PBEsol predicts that the (10-10) surface of Hf2TlC (P63/mmc) (11.5 Å film) has a density of states within about 0.2 eV of the Fermi level of 0.514 states/eV per atom.
MACE-MPA-0 (machine-learned potential) predicts that MgNi2Si2 (I4/mmm) has a formation energy of -0.4 eV per atom.
LDA gives Cu substituting for Zn in Ba2ZnSi3 (Fmmm) (1 in 4) a density of states within about 0.4 eV of the Fermi level of 0.431 states/eV per atom.
GAM gives the (110) surface of W (Pm-3n) (15.1 Å film) a work function of 4.6 eV. As measured, W (bcc, Im-3m) has a work function of 5.25 eV (single crystal, (110) face, field emission retarding potential).
vdW-DF2 gives O substituting for C in HfZrC (P3m1) (1 in 9) (remark: doubtful: it includes the strain energy of another functional's geometry) a substitution energy of -3.5 eV.
HSE06 predicts that a neutral Hg-on-S antisite (next to 4 Hg) in CdHg2S3 (I-4m2) (30-atom cell) has a calculated widest gap near the Fermi level of 1.468 eV.
PBEsol predicts that AgPd₂Sc₂ (P4/mbm) (remark: without LO-TO splitting) has a highest zone-center phonon of 263 cm⁻¹.
r²SCAN+rVV10 gives a (110)-oriented surface of AlFeIrNb (F4̄3m) (film thickness 6.4 Å) a magnetic moment of 0.4 μB per atom.
r2SCAN gives AlTi₂Zn (P4/mmm) a density of states within about 0.2 eV of the Fermi level of 0.896 states/eV per atom and a mean Fermi velocity of 2.885 10⁵ m/s.
PBEsol predicts that a (110)-oriented surface of Pt₄RhV₅ (P4/mmm) (film thickness 7.6 Å) has a work function of 4.9 eV.
SCAN+rVV10 gives Cl substituting for O (3-fold site) in Na2CoSnO4 (P2/m) (1 in 16) (remark: doubtful: it includes the strain energy of another functional's geometry) a substitution energy of 2.9 eV.
r2SCAN predicts that Sc5Ag4Si (P4/mmm) has a calculated band gap of 0.0 eV.
PBEsol gives MnPd₃Pt₄ (I4/mmm) a density of states within about 0.4 eV of the Fermi level of 1.127 states/eV per atom, a spin polarisation near the Fermi level of 15.21 % and a largest spin moment on one atom of 3.667 μB.
HISS gives a V_In⁰ center in InMg₇ (C2/m) (32-atom supercell) a density of states within about 0.4 eV of the Fermi level of 0.362 states/eV per atom.
r2SCAN predicts that a (112̄0)-oriented surface of BiCdSb (P3m1) (film thickness 8.5 Å) has a work function of 4.2 eV.
HSEsol gives Co₃Pt₄W₂ (C2/m) a density of states within about 0.2 eV of the Fermi level of 0.284 states/eV per atom, a spin polarisation near the Fermi level of -36.32 % and a largest spin moment on one atom of 1.860 μB.
PET-OMat-S (machine-learned potential) predicts that a Ga_In center (next to 1 In and 3 Te) in ordered InTe₀.₅Se₀.₅ (P6̄m2) (1 out of 16) (remark: doubtful: it includes the strain energy of another functional's geometry) has a substitution energy of 0.0 eV.
sX-LDA predicts that a (001)-oriented surface of N₃NbSr₂ (C2/c) (film thickness 18.7 Å) has an ionization energy of 4.7 eV.
r²SCAN+SOC predicts that BiMg₄Pd (C2/c) has a density of states within about 0.4 eV of the Fermi level of 0.310 states/eV per atom.
r2SCAN gives a Ga_In center in CsCl-type InRh (Pm3̄m) (1 out of 16) a lattice constant a of 3.193 Å, a mean distance from the doped site to its 8 nearest neighbours of 2.690 Å and a change in volume per atom of -1.036 %.
r2SCAN predicts that BiRu₈SbY₆ (P2/m) has a density of 9.218 g/cm³, a mean distance to the nearest neighbour of 2.809 Å, a lattice constant a of 8.184 Å, a lattice constant b of 4.748 Å, a lattice constant c of 8.229 Å and a β of the conventional cell of 109.5 °.
r2SCAN predicts that the (110) surface of ZrV2Ru3 (P4/mmm) (8.4 Å film) has a surface energy of 2.6 J/m².
PET-OMat-S (machine-learned potential) predicts that a Zn_Al center in Al₂Hf₆Pt (P6̄2m) (1 out of 6) has a substitution energy of 0.6 eV.
r2SCAN gives CrPd12Bi3 (P4/mmm) a lattice constant a of 4.055 Å and a lattice constant c of 16.19 Å.